Calculated properties

Compound & Space group & Theory & Result \\
\hline
LaPd2Ag3 & P6/mmm & DFT-r2SCAN & La-site Vzz 13.3 ×10²¹ V/m²; η of the EFG at La 0.00; magnitude of the La quadrupole coupling constant 66.2 MHz; highest nuclear quadrupole resonance frequency of lanthanum 14.2 MHz; Pd-site Vzz -6.92 ×10²¹ V/m²; η of the EFG at Pd 0.00 \\
MnVF6 & P-1 & r2SCAN+U & Mn-site Vzz -1.34 ×10²¹ V/m²; η of the EFG at Mn 0.95; magnitude of the Mn quadrupole coupling constant 10.7 MHz; highest nuclear quadrupole resonance frequency of manganese 2.85 MHz; V-site Vzz 10.7 ×10²¹ V/m²; η of the EFG at V 0.12 \\
HfTi2Fe9 & R-3m & DFT-r2SCAN & Hf-site Vzz 19.7 ×10²¹ V/m²; η of the EFG at Hf 0.00; magnitude of the Hf quadrupole coupling constant 1604 MHz; highest nuclear quadrupole resonance frequency of hafnium 344 MHz; Ti-site Vzz 0.31 ×10²¹ V/m²; η of the EFG at Ti 0.00 \\
MgNbPd4 & C2/m & DFT-r2SCAN & Mg-site Vzz 0.94 ×10²¹ V/m²; η of the EFG at Mg 0.85; magnitude of the Mg quadrupole coupling constant 4.53 MHz; highest nuclear quadrupole resonance frequency of magnesium 1.23 MHz; Nb-site Vzz -1.66 ×10²¹ V/m²; η of the EFG at Nb 0.93 \\
TiNi12Al3 & P4/mmm & DFT-r2SCAN & Ti-site Vzz 0.36 ×10²¹ V/m²; η of the EFG at Ti 0.00; magnitude of the Ti quadrupole coupling constant 2.16 MHz; highest nuclear quadrupole resonance frequency of titanium 0.463 MHz \\
Mg11Ag4Zn9 & Cmmm & DFT-r2SCAN & Ag-site Vzz 2.88 ×10²¹ V/m²; η of the EFG at Ag 0.78 \\
RbSn2Br5 & I4/mcm & r2SCAN+rVV10 & Rb-site Vzz 0.77 ×10²¹ V/m²; η of the EFG at Rb 0.00; magnitude of the Rb quadrupole coupling constant 2.47 MHz; highest nuclear quadrupole resonance frequency of rubidium 1.24 MHz; Sn-site Vzz 12.7 ×10²¹ V/m²; η of the EFG at Sn 0.66 \\
SrPt2As2 & P21/c & DFT-r2SCAN & Sr-site Vzz -1.92 ×10²¹ V/m²; η of the EFG at Sr 0.18; magnitude of the Sr quadrupole coupling constant 14.1 MHz; highest nuclear quadrupole resonance frequency of strontium 2.35 MHz \\